Simulation summary

We ran DFT-HSE06 on the tetragonal CdSnAs2(110)/cubic InAs(110) heterojunction (remark: not checked against measurements) and found that its hole barrier from CdSnAs2 into InAs is 0.06 eV and its electron barrier from InAs into CdSnAs2 is -0.04 eV.

When the tetragonal CuGaS2(103)/tetragonal CuInS2(103) heterojunction is calculated with r²SCAN+rVV10 (remark: not checked against measurements), the hole barrier from CuGaS2 into CuInS2 is -0.05 eV and the electron barrier from CuInS2 into CuGaS2 is 0.89 eV.